GGA-PBEsol predicts that Pb substituting for Ga (next to 1 N) in Ga7AlN5As3 [P3m1] (1 in 14) (remark: doubtful: the cell isn't fully relaxed) has a density of states within about 0.4 eV of the Fermi level of 0.105 states/eV per atom.
r2SCAN+D4 gives MgGa3 [No. 139] a density of states within about 0.4 eV of the Fermi level of 0.321 states/eV per atom.